First-principles data

1. CaAuZn3 (I4mm): hybrid DFT (HSE06) density of electronic states g(E) within roughly 0.2 eV on either side of the Fermi level 0.398 states/eV per atom
2. MgAuBi (P6_3/mmc): DFT-LDA density of electronic states g(E) within roughly 0.2 eV on either side of the Fermi level 0.428 states/eV per atom
3. IrPbTe4 (P2/m): rVV10 density of electronic states g(E) within roughly 0.2 eV on either side of the Fermi level 0.549 states/eV per atom, Voigt–Reuss–Hill shear modulus 22.98 GPa, Young's modulus (Voigt–Reuss–Hill average) 59.68 GPa, Hill-averaged Poisson ratio 0.298, polycrystalline P-wave velocity 3.068 km s⁻¹, transverse elastic wave velocity in the polycrystal 1.645 km s⁻¹
4. Hf4CrN4 (I4/m), in the Hf4TiN4 lattice: BEEF-vdW density of electronic states g(E) within roughly 0.2 eV on either side of the Fermi level 0.297 states/eV per atom, spin polarization ratio near the Fermi energy -41.48 %, highest spin moment of any atom 0.589 Bohr magnetons
5. Rh3VAs4 (Pm): DFT-LDA density of electronic states g(E) within roughly 0.2 eV on either side of the Fermi level 0.710 states/eV per atom, spin polarization ratio near the Fermi energy -12.90 %, highest spin moment of any atom 0.422 Bohr magnetons
6. Ti2MoNi (Fm-3m): rSCAN density of electronic states g(E) within roughly 0.2 eV on either side of the Fermi level 0.487 states/eV per atom, mean carrier speed at the Fermi energy 3.497 10⁵ m/s
7. ScMnPd2 (P4/mmm): DFT (PBEsol) density of electronic states g(E) within roughly 0.2 eV on either side of the Fermi level 0.572 states/eV per atom, mean carrier speed at the Fermi energy 3.604 10⁵ m/s, spin polarization ratio near the Fermi energy -85.06 %, Voigt–Reuss–Hill shear modulus 61.23 GPa, Young's modulus (Voigt–Reuss–Hill average) 160.8 GPa, elastic modulus C11 197.2 GPa
8. Ta6V2Au (Immm): r2SCAN+SOC density of electronic states g(E) within roughly 0.2 eV on either side of the Fermi level 0.865 states/eV per atom
9. MoNb2Si3Ge3 (C2): hybrid DFT (HSE06) density of electronic states g(E) within roughly 0.2 eV on either side of the Fermi level 0.208 states/eV per atom
10. In3GaAs4 (I4/mmm): DFT (r2SCAN) density of electronic states g(E) within roughly 0.2 eV on either side of the Fermi level 0.536 states/eV per atom
11. Heusler FeCo2Ge: DFT (PBEsol) (remark: doubtful: the average over energy may be far from the value at the Fermi level itself, and can even change the other way) density of electronic states g(E) within roughly 0.2 eV on either side of the Fermi level 1.237 states/eV per atom
12. Nb7Ru (Im-3m), +3% uniaxial strain along [001]: AM05 density of electronic states g(E) within roughly 0.2 eV on either side of the Fermi level 1.093 states/eV per atom
13. Mn4CoIr3 (I4/mmm): DFT (PBEsol) density of electronic states g(E) within roughly 0.2 eV on either side of the Fermi level 0.703 states/eV per atom, spin polarization ratio near the Fermi energy 77.18 %, highest spin moment of any atom 3.167 Bohr magnetons, element-resolved orbital moment for the most magnetic element 0.079 Bohr magnetons, Voigt–Reuss–Hill shear modulus 96.63 GPa, Young's modulus (Voigt–Reuss–Hill average) 255.4 GPa
14. Hf4InAl (Cmmm), in the Hf4InSn lattice: DFT (r2SCAN) density of electronic states g(E) within roughly 0.2 eV on either side of the Fermi level 0.580 states/eV per atom
15. IrPtAg2Al4 (P4mm): MS-PBEl density of electronic states g(E) within roughly 0.2 eV on either side of the Fermi level 0.292 states/eV per atom
16. ZrV5Cr2 (I4/mmm): hybrid DFT (HSE06) density of electronic states g(E) within roughly 0.2 eV on either side of the Fermi level 1.189 states/eV per atom
17. Zn2N (P4_2/mnm), in the Co2N lattice: DFT (PBEsol) density of electronic states g(E) within roughly 0.2 eV on either side of the Fermi level 0.410 states/eV per atom
18. BaNi3 (R-3m), ε_biax = +1.5% in the (0001) plane: DFT (PBEsol) density of electronic states g(E) within roughly 0.2 eV on either side of the Fermi level 0.985 states/eV per atom, mean carrier speed at the Fermi energy 2.602 10⁵ m/s, elastic strain energy 6.494 meV atom⁻¹, mean in-plane stress σ∥ (positive = tensile) 3.651 GPa
19. CrB-type YGe (Cmcm): DFT (r2SCAN) density of electronic states g(E) within roughly 0.2 eV on either side of the Fermi level 0.464 states/eV per atom, mean carrier speed at the Fermi energy 5.108 10⁵ m/s, Voigt–Reuss–Hill shear modulus 58.14 GPa, Young's modulus (Voigt–Reuss–Hill average) 141.8 GPa, Hill-averaged Poisson ratio 0.220, polycrystalline P-wave velocity 5.238 km s⁻¹
20. In2B3AsSb4 (R3m): hybrid DFT (HSE06) density of electronic states g(E) within roughly 0.2 eV on either side of the Fermi level 0.117 states/eV per atom
21. CrRu3 (Pmmn): vdW-DF-cx density of electronic states g(E) within roughly 0.2 eV on either side of the Fermi level 0.986 states/eV per atom
22. Pd6NiBi (P4/mmm), -1% uniaxial strain along [001]: DFT (r2SCAN) density of electronic states g(E) within roughly 0.2 eV on either side of the Fermi level 1.003 states/eV per atom, spin polarization ratio near the Fermi energy -48.42 %, highest spin moment of any atom 1.163 Bohr magnetons
23. TiZr2C2 (Immm), ε_biax = +2% in the (001) plane: DFT (r2SCAN) density of electronic states g(E) within roughly 0.2 eV on either side of the Fermi level 0.508 states/eV per atom, elastic strain energy 14.62 meV atom⁻¹, mean in-plane stress σ∥ (positive = tensile) 7.836 GPa
24. La5As4Sb (I4/mmm), ε_biax = +1.5% in the (001) plane: SCAN density of electronic states g(E) within roughly 0.2 eV on either side of the Fermi level 0.052 states/eV per atom